crystal  space group  case  lab value  functional  remark  surface energy [J/m2]
ordered Ga0.5Al0.5Sb(11-26) surface  R3m, no. 160  -  -  r2SCAN+rVV10  -  0.81
Bi2CdMnO6  R3  (01-12) surface  -  r2SCAN+U  -  0.61
Y2ReO5  I4/m  (211) surface  -  r2SCAN  -  1.03
wurtzite GaP  P63mc  (11-20) surface  GaP (F-43m): surface energy = 2.6 J/m² (single crystal, (100) face, indentation bend fracture)  r2SCAN  -  0.80
Al2Ti3Si2O13(11-21) surface  P31m, no. 157  -  -  r2SCAN  may be polar  1.22
ordered Cs2Ga0.5Al0.5Bi2(130) surface  P2_1/m, no. 11  -  -  r2SCAN  perhaps lowered by a distortion  0.24
ordered WSe1.5S0.5(0001) surface  P6_3/mmc, no. 194  -  -  r2SCAN+rVV10  -  0.19
Ga6O3N4(110) surface  Imm2, no. 44  -  -  r2SCAN  -  1.53